First-principles data

(010)-oriented AgOF surface in C2/m, No. 12, 9.6-Å-thick slab by HISS (remark: doubtful: it includes the strain energy of another functional's geometry) => surface energy σ 0.28 J/m^2
(010)-oriented Fe5PtPdNi3 surface in Amm2, No. 38, 5.4-Å-thick slab by DFT (PBEsol) => surface energy σ 2.57 J/m^2
TiNb2C2 in C2/c, (110) surface, 17.8 Å film by SG4 (remark: doubtful: it includes the strain energy of another functional's geometry) => surface energy σ 3.49 J/m^2
(311)-oriented fcc Ag surface, 7.3-Å-thick slab by EAM (force field) => surface energy σ 0.76 J/m^2; vs experiment: Ag (Fm-3m): mean surface energy 1.13 J/m² (solid-vapor interface)
(100)-oriented USbSe surface in P4/nmm, No. 129, 6.1-Å-thick slab by hybrid DFT (HSE06) (remark: doubtful: it includes the strain energy of another functional's geometry) => surface energy σ 0.82 J/m^2
(0001)-oriented Fe2Co2Ge surface in R-3m, No. 166, 8.2-Å-thick slab by MACE-MPA-0 (machine-learned potential) => surface energy σ 2.27 J/m^2
(100)-oriented Be4B surface in P4/nmm, No. 129, 5.0-Å-thick slab by hybrid DFT (HSE06) (remark: doubtful: it includes the strain energy of another functional's geometry) => surface energy σ 2.25 J/m^2
RhCo in P4/mmm, (101) surface, 10.5 Å film by hybrid DFT (HSE06) (remark: doubtful: it includes the strain energy of another functional's geometry) => surface energy σ 1.82 J/m^2
ScPdGa in Pnma, (001) surface, 15.0 Å film by r2SCAN+SOC => surface energy σ 1.89 J/m^2
La3Co2Ni4 in C2/m, (010) surface, 5.9 Å film by PET-OMat-S (machine-learned potential) => surface energy σ 1.32 J/m^2
PdAuBi4 in P21/c, (010) surface, 10.2 Å film by PET-OMat-S (machine-learned potential) => surface energy σ 0.29 J/m^2
(10-10)-oriented Mg3IrCu2 surface in P-3m1, No. 164, 3.8-Å-thick slab by TM (remark: doubtful: it includes the strain energy of another functional's geometry) => surface energy σ 1.49 J/m^2
(100)-oriented Mg7Sn surface in I4/mmm, No. 139, 4.5-Å-thick slab by DFT (r2SCAN) => surface energy σ 0.76 J/m^2
(110)-oriented IrRhZnSn surface in F-43m, No. 216, 8.8-Å-thick slab by DFT (LDA) (remark: doubtful: it includes the strain energy of another functional's geometry) => surface energy σ 1.63 J/m^2
(110)-oriented Ca4Ga2N surface in I4_1/amd, No. 141, 8.4-Å-thick slab by WC (remark: doubtful: it includes the strain energy of another functional's geometry) => surface energy σ 1.04 J/m^2
(010)-oriented Cd3Se2Te surface in Imm2, No. 44, 6.6-Å-thick slab by DFT (PBEsol) => surface energy σ 0.36 J/m^2